Computed values

* orthorhombic ordered K2.5Na0.5OCl in Amm2, orthorhombic: r2SCAN+rVV10 V/N 24.4 A^3/atom
* monoclinic PdK4H4Te in C2/m, monoclinic: DFT (r2SCAN) V/N 26.6 A^3/atom
* tetragonal ordered Hg0.75Zn0.25Te in I-42m, tetragonal: r2SCAN+rVV10 V/N 29.1 A^3/atom
* orthorhombic NbLiB4 in Pmmm, orthorhombic: DFT (PBE) V/N 8.9 A^3/atom